{"formula": "AlAs (aluminum arsenide)", "case": "substitutional vanadium impurity at the Al site, in its lowest form at each charge", "xc": "r2SCAN", "remark": "not checked against measurements", "diagonal component of the isotropic elastic dipole tensor, P11 = P22 = P33 (charge state 0, positive for lattice expansion) [eV]": 1.0}
{"formula": "bcc Fe", "sg": "Im-3m", "case": "Sc on Fe's site", "xc": "PBEsol", "remark": "the same calculation in RPBE missed its lab check", "elastic dipole P, with Pij = P δij (positive for expansion of the host) [eV]": 9.3}
{"formula": "GaP (gallium(III) phosphide)", "case": "Ar_i center, in the lowest form on its migration path", "xc": "r2SCAN", "remark": "not checked against measurements", "diagonal component of the isotropic elastic dipole tensor, P11 = P22 = P33 (charge state 0, positive for lattice expansion) [eV]": 15.3}